{"formula": "Ca₂N₄NbTi", "sg": "No. 10", "xc": "r2SCAN", "colour CIELAB (L*)": 62, "colour CIELAB (a*)": -5, "colour CIELAB (b*)": -4, "colour CIELAB (C*)": 7}
{"formula": "Al₃BaCu₂", "sg": "No. 63", "xc": "r2SCAN", "colour CIELAB (L*)": 80, "colour CIELAB (a*)": 1, "colour CIELAB (b*)": -1, "colour CIELAB (C*)": 1}
{"formula": "CCaNi₃Zn", "sg": "No. 191", "xc": "r2SCAN", "colour CIELAB (L*)": 77, "colour CIELAB (a*)": -1, "colour CIELAB (b*)": 6, "colour CIELAB (C*)": 6}
{"formula": "Pd₅RhSc₄", "sg": "No. 12", "xc": "r2SCAN", "colour CIELAB (L*)": 75, "colour CIELAB (a*)": 1, "colour CIELAB (b*)": 5, "colour CIELAB (C*)": 5}
{"formula": "PdGa3", "sg": "Pnma", "xc": "r2SCAN", "colour CIELAB (L*)": 86, "colour CIELAB (a*)": -1, "colour CIELAB (b*)": 2, "colour CIELAB (C*)": 3}
{"formula": "Zr3Ir2Sn3", "sg": "P-62m", "xc": "r2SCAN", "colour CIELAB (L*)": 78, "colour CIELAB (a*)": 0.00, "colour CIELAB (b*)": 0.00, "colour CIELAB (C*)": 0.00}
{"formula": "As₃Rh₄Sr₂Zn", "sg": "No. 115", "xc": "r2SCAN", "colour CIELAB (L*)": 78, "colour CIELAB (a*)": -3, "colour CIELAB (b*)": 4, "colour CIELAB (C*)": 5}
{"formula": "AlB₂Ir₅Sc₂", "sg": "No. 127", "xc": "r2SCAN", "colour CIELAB (L*)": 76, "colour CIELAB (a*)": -1, "colour CIELAB (b*)": 2, "colour CIELAB (C*)": 2}
{"formula": "DyAu2Si2", "sg": "I4/mmm", "xc": "r2SCAN", "colour CIELAB (L*)": 76, "colour CIELAB (a*)": -1, "colour CIELAB (b*)": -1, "colour CIELAB (C*)": 2}
{"formula": "BrReTh", "sg": "No. 164", "xc": "r2SCAN+rVV10", "colour CIELAB (L*)": 68, "colour CIELAB (a*)": -3, "colour CIELAB (b*)": 7, "colour CIELAB (C*)": 7}
{"formula": "AlCu₆Si", "sg": "No. 25", "xc": "r2SCAN", "colour CIELAB (L*)": 75, "colour CIELAB (a*)": 27, "colour CIELAB (b*)": 2, "colour CIELAB (C*)": 27}
{"formula": "CaY4Se5", "sg": "R-3m", "xc": "r2SCAN", "colour CIELAB (L*)": 73, "colour CIELAB (a*)": 13, "colour CIELAB (b*)": 56, "colour CIELAB (C*)": 58}
{"formula": "Sr2PtAu3Ge4", "sg": "P-4m2", "xc": "r2SCAN", "colour CIELAB (L*)": 78, "colour CIELAB (a*)": -2, "colour CIELAB (b*)": 6, "colour CIELAB (C*)": 6}
{"formula": "Al₃Ca₃Zn", "sg": "No. 12", "xc": "r2SCAN", "colour CIELAB (L*)": 81, "colour CIELAB (a*)": 3, "colour CIELAB (b*)": 5, "colour CIELAB (C*)": 5}
{"formula": "AsPd₈S₂", "sg": "No. 12", "xc": "r2SCAN", "colour CIELAB (L*)": 75, "colour CIELAB (a*)": 0.00, "colour CIELAB (b*)": 3, "colour CIELAB (C*)": 3}
{"formula": "CuHf₄Si₄", "sg": "No. 12", "xc": "r2SCAN", "colour CIELAB (L*)": 75, "colour CIELAB (a*)": 0.00, "colour CIELAB (b*)": 2, "colour CIELAB (C*)": 2}
{"formula": "AuCu₂GaSe₄", "sg": "No. 121", "xc": "r2SCAN", "colour CIELAB (L*)": 37, "colour CIELAB (a*)": -3, "colour CIELAB (b*)": -25, "colour CIELAB (C*)": 25}
{"formula": "Ca₂Ge₃LiPt₄", "sg": "No. 115", "xc": "r2SCAN", "colour CIELAB (L*)": 77, "colour CIELAB (a*)": -1, "colour CIELAB (b*)": 9, "colour CIELAB (C*)": 9}
{"formula": "C₃TaTi₅", "sg": "No. 12", "xc": "r2SCAN", "colour CIELAB (L*)": 72, "colour CIELAB (a*)": -1, "colour CIELAB (b*)": -1, "colour CIELAB (C*)": 1}
{"formula": "Ge₂NiRh", "sg": "No. 31", "xc": "r2SCAN", "colour CIELAB (L*)": 78, "colour CIELAB (a*)": 1, "colour CIELAB (b*)": 2, "colour CIELAB (C*)": 2}
{"formula": "B₂CaRh₃", "sg": "No. 191", "xc": "r2SCAN", "colour CIELAB (L*)": 75, "colour CIELAB (a*)": -1, "colour CIELAB (b*)": 10, "colour CIELAB (C*)": 10}
{"formula": "Hf6IrIn2", "sg": "P-62m", "xc": "r2SCAN", "colour CIELAB (L*)": 75, "colour CIELAB (a*)": 1, "colour CIELAB (b*)": 2, "colour CIELAB (C*)": 2}
{"formula": "Cu3Au-type InPt₃", "xc": "r2SCAN", "colour CIELAB (L*)": 86, "colour CIELAB (a*)": -5, "colour CIELAB (b*)": 7, "colour CIELAB (C*)": 8}
{"formula": "C₃N₃Ti₈Zn₂", "sg": "No. 164", "xc": "r2SCAN", "colour CIELAB (L*)": 76, "colour CIELAB (a*)": 3, "colour CIELAB (b*)": 2, "colour CIELAB (C*)": 4}